Calculated properties

| formula | theory | remark | 0 K thermochemical limit for the reaction [eV] |
|---|---|---|---|
| reaction MoH2Cl(g) + e⁻ → MoHCl(g) + H⁻(g) | r²SCAN-D4//ωB97X-D3(BJ) | not checked against measurements | 1.80 |